Calculated properties

harmonic transition-state theory on optB88-vdW//rev-vdW-DF2 gives the reaction HI* + Br* → HBr* + I* on Mo(110) precovered with 6.2 I per nm² (1.12 nm² of surface per periodic cell) (remark: the same calculation in rev-vdW-DF2 missed its lab check on clean surfaces' barriers; only an estimate, as no saddle converged) a log10 of the site-normalized forward rate constant in s⁻¹ at unit coverages, 200 °C of -5.3, a log10 of the site-normalized forward rate constant in s⁻¹ at unit coverages, 300 °C of -2.2, a log10 of the site-normalized forward rate constant in s⁻¹ at unit coverages, 400 °C of 0.0 and a log10 of the reverse rate coefficient in s⁻¹ per surface site at 300 °C, for unit coverages of the reacting species of -2.4. harmonic transition-state theory on rev-vdW-DF2 gives the bond scission of adsorbed CFC(O)O that gives CC(O)O* and F* on ruthenium (0001) (remark: this method missed its lab check on barriers) a log10(kf/s⁻¹) at 200 °C of 9.9, a log10(kf/s⁻¹) at 300 °C of 10.5, a log10(kf/s⁻¹) at 400 °C of 10.9 and a log10 of the reverse rate coefficient in s⁻¹ per surface site at 300 °C, for unit coverages of the reacting species of 1.4. harmonic transition-state theory on optB88-vdW//rev-vdW-DF2 predicts that the reaction cyclo[CH(SiCl)CHCHCHCH]* → cyclo[CH(Si)CHCHCHCH]* + Cl* on Ru/Si-terminated CsCl-type RuSi(110) (remark: the same calculation in rev-vdW-DF2 missed its lab check on barriers) has a log10(kf/s⁻¹) at 200 °C of 2.5, a log10(kf/s⁻¹) at 300 °C of 4.2, a log10(kf/s⁻¹) at 400 °C of 5.5 and a log10 of the reverse rate coefficient in s⁻¹ per surface site at 300 °C, for unit coverages of the reacting species of 11.7. harmonic transition-state theory on RPBE//rev-vdW-DF2 predicts that the reaction RhCp(CO)* → Rh(Cp)* + CO* on Rh(211) has a log10(kf/s⁻¹) at 200 °C of 9.6, a log10(kf/s⁻¹) at 300 °C of 10.2, a log10(kf/s⁻¹) at 400 °C of 10.6 and a log10 of the reverse rate coefficient in s⁻¹ per surface site at 300 °C, for unit coverages of the reacting species of 7.7. harmonic transition-state theory on r2SCAN+rVV10//rev-vdW-DF2 predicts that the bond scission of adsorbed CH3O that gives HCHO* and H* on iridium (111) (remark: the same calculation in rev-vdW-DF2 missed its lab check on barriers) has a log10(kf/s⁻¹) at 200 °C of 11.0, a log10(kf/s⁻¹) at 300 °C of 11.3, a log10(kf/s⁻¹) at 400 °C of 11.5 and a log10 of the reverse rate coefficient in s⁻¹ per surface site at 300 °C, for unit coverages of the reacting species of 7.2.